{"compound": "MgZr4Cu", "space_group": "P4/mmm, tetragonal", "method": "PBEsol", "bulk modulus [GPa]": 83}
{"compound": "Nb2CoAl3", "space_group": "P63/mmc, hexagonal", "method": "PBEsol", "density of states within about 0.4 eV of the Fermi level [states/eV per atom]": 0.682}
{"compound": "CaIrCoSi2(100) slab", "space_group": "I-4m2, tetragonal", "system": "slab thickness = 4.0 Å", "method": "HSEsol", "remark": "doubtful: it includes the strain energy of another functional's geometry", "surface energy [J/m²]": 1.81}
{"compound": "VWTaC3", "space_group": "P3m1", "method": "r2SCAN", "density of states within about 0.4 eV of the Fermi level [states/eV per atom]": 0.477}